Computed values

According to SevenNet-0 (machine-learned potential), Li2Mg2NP [R3m] has a softest optical mode frequency at q = 0 (negative if unstable) of 185.5 cm⁻¹.

At the DFT (PBEsol) level, a 2D slab of WMoSe4 (+1.6% uniaxial strain along the shortest lattice vector) shows a softest optical mode frequency at q = 0 (negative if unstable) of 102.5 cm⁻¹.

According to PET-MAD-S 1.6+D3(BJ) (machine-learned potential), rhombohedral Na2SnMoO6 [R-3, no. 148] has a softest optical mode frequency at q = 0 (negative if unstable) of 65.98 cm⁻¹.

According to DFT (PBE), monoclinic Mg2Zn3O5 [Cm, no. 8] has a softest optical mode frequency at q = 0 (negative if unstable) of 104.6 cm⁻¹.

At the SevenNet-0 (machine-learned potential) level, PbTi2HfO6 [P4/mmm] shows a softest optical mode frequency at q = 0 (negative if unstable) of -206.2 cm⁻¹.

According to DFT (PBEsol), tetragonal Cs3TaO8 [I-42m, no. 121] has a softest optical mode frequency at q = 0 (negative if unstable) of 34.06 cm⁻¹, a mean clamped-ion dielectric constant of 2.982, a static refractive index n(0) averaged over directions of 1.727 and a Δn (n_e − n_o) of 0.010.

At the DFT-LDA level, hexagonal close-packed Ti (uniaxial strain ∥ [0001]: +1.5%) shows a softest optical mode frequency at q = 0 (negative if unstable) of 98.90 cm⁻¹.

At the r2SCAN meta-GGA level, orthorhombic In3AlN4 [Cmmm, no. 65] shows a softest optical mode frequency at q = 0 (negative if unstable) of 104.5 cm⁻¹.

According to rev-vdW-DF2, trigonal CoBr2 [P-3m1, no. 164] has a softest optical mode frequency at q = 0 (negative if unstable) of 95.09 cm⁻¹.

At the DFT (PBE) level, rhombohedral ZrRuN2 [R-3m, no. 166] (biaxially strained by -1% in the (0001) plane) shows a softest optical mode frequency at q = 0 (negative if unstable) of -33.54 cm⁻¹.

According to MACE-MPA-0 (machine-learned potential), monoclinic Ag2TaNbO6 [C2, no. 5] has a softest optical mode frequency at q = 0 (negative if unstable) of -34.58 cm⁻¹.

At the SevenNet-l3i5 (machine-learned potential) level, tetragonal CaRuO2Se [P4/mmm, no. 123] shows a softest optical mode frequency at q = 0 (negative if unstable) of -155.0 cm⁻¹.

At the PET-MAD-S 1.6+D3(BJ) (machine-learned potential) level, Ga4AlP5 [I-4] shows a softest optical mode frequency at q = 0 (negative if unstable) of 114.0 cm⁻¹.

According to DFT (PBE), rhombohedral IrCo3Si4 [R3, no. 146] (under biaxial strain of -3% in the (0001) plane, other dimensions fixed) has a softest optical mode frequency at q = 0 (negative if unstable) of 162.3 cm⁻¹.

According to PET-OMat-S (machine-learned potential), trigonal TaWCrC [P-3m1, no. 164] has a softest optical mode frequency at q = 0 (negative if unstable) of 28.98 cm⁻¹.

According to PET-OMAD-S (machine-learned potential), orthorhombic B4AsSb3 [Amm2, no. 38] has a softest optical mode frequency at q = 0 (negative if unstable) of 87.84 cm⁻¹.

According to PET-OMAD-S (machine-learned potential), ZrTiMo2Si8 [Pm] has a softest optical mode frequency at q = 0 (negative if unstable) of 108.1 cm⁻¹.

According to GFN1-xTB (tight binding), rock salt TiN [Fm-3m, no. 225] (biaxially strained by -3% in the (001) plane) has a softest optical mode frequency at q = 0 (negative if unstable) of 207.3 cm⁻¹.

According to DFT (PBE), hcp Ru (under biaxial strain of +2.25% in the (10-10) plane, other dimensions fixed) has a softest optical mode frequency at q = 0 (negative if unstable) of 180.6 cm⁻¹.

According to PET-OMat-S (machine-learned potential), hexagonal TaNbC2 [P-6, no. 174] has a softest optical mode frequency at q = 0 (negative if unstable) of 124.9 cm⁻¹.

At the AM05 level, cubic Zn3GaN [Pm-3m, no. 221] shows a softest optical mode frequency at q = 0 (negative if unstable) of 45.75 cm⁻¹.

At the MACE-MPA-0 (machine-learned potential) level, orthorhombic InAlO3 [Imma, no. 74] shows a softest optical mode frequency at q = 0 (negative if unstable) of 40.77 cm⁻¹.

According to revPBE+D3(BJ), orthorhombic InAlPSb [Pmm2, no. 25] (biaxially strained by +2% in the (001) plane) has a softest optical mode frequency at q = 0 (negative if unstable) of 59.20 cm⁻¹.

According to PBE+D3(BJ), hexagonal MoSSe [P6_3mc, no. 186] has a softest optical mode frequency at q = 0 (negative if unstable) of 33.49 cm⁻¹ and a mean clamped-ion dielectric constant of 13.72.

According to PBE+D3(BJ), SrSeS [Cc] has a softest optical mode frequency at q = 0 (negative if unstable) of 64.54 cm⁻¹.

At the DFT (PBEsol) level, monoclinic Na2Nb4O11 [C2/m, no. 12] shows a softest optical mode frequency at q = 0 (negative if unstable) of 74.37 cm⁻¹.

At the DFT (PBEsol) level, zinc blende InP (biaxially strained by -1.5% in the (001) plane) shows a softest optical mode frequency at q = 0 (negative if unstable) of 302.2 cm⁻¹.

According to DFT-LDA, t-ZrO2 (uniaxial strain ∥ [110]: +3.6%) has a softest optical mode frequency at q = 0 (negative if unstable) of 99.06 cm⁻¹, a mean clamped-ion dielectric constant of 5.621 and a static refractive index n(0) averaged over directions of 2.371. Experimentally, ZrO2 (tetragonal, P42/nmc) has a refractive index of 2.05 (film, visible region, approximate). Experimentally, unstrained ZrO2 (tetragonal, P42/nmc) has an electronic permittivity of 4.9 (average over directions).

At the PET-OMat-S (machine-learned potential) level, tetragonal PbZnS2 [P-4m2, no. 115] shows a softest optical mode frequency at q = 0 (negative if unstable) of 57.44 cm⁻¹.

According to DFT (PBE), orthorhombic Ba2BiTaO6 [Pmm2, no. 25] (under biaxial strain of +4.5% in the (100) plane, other dimensions fixed) has a softest optical mode frequency at q = 0 (negative if unstable) of -83.05 cm⁻¹, a mean clamped-ion dielectric constant of 4.345 and a static refractive index n(0) averaged over directions of 2.084.

According to DFT (PBEsol), orthorhombic CaF2 [Pmc2_1, no. 26] has a softest optical mode frequency at q = 0 (negative if unstable) of 105.8 cm⁻¹, a mean clamped-ion dielectric constant of 2.309 and a static refractive index n(0) averaged over directions of 1.519. Experiment gives CaF2 (Fm-3m) a refractive index of 1.43 (mean index). Experiment gives CaF2 (fluorite, Fm-3m) an electronic permittivity of 2.06 (above 10^12 Hz).

At the PET-OMAD-S (machine-learned potential) level, monoclinic Zr2Nb3C2N3 [Cm, no. 8] shows a softest optical mode frequency at q = 0 (negative if unstable) of 132.2 cm⁻¹.